Simulation summary

Hg2Pb3Se3Te2 (space group Cm, monoclinic)
functional: HISS+SOC
remark: doubtful: it relaxed to a cell whose proportions differ from the given one's by over 8%
electron effective mass: 0.31 m_e

Cd3Pb2STe4 (space group R3m)
functional: hybrid DFT (HSE06)
theoretical Eg (direct): 1.166 eV
mh* (harmonic average over directions): 0.375 m_e

Cs2CdO2 (cesium cadmium oxide) (space group I4/mmm, tetragonal)
functional: DFT (r2SCAN)
cell volume per atom: 28.6 A^3/atom

A15 AuNb3, biaxial ε∥ = +1%, (110) plane
functional: DFT (LDA)
average DOS within approximately ±0.2 eV of the Fermi level: 1.373 states/eV per atom
strain energy: 2.955 meV per atom
avg. in-plane stress (+ = tension): 2.840 GPa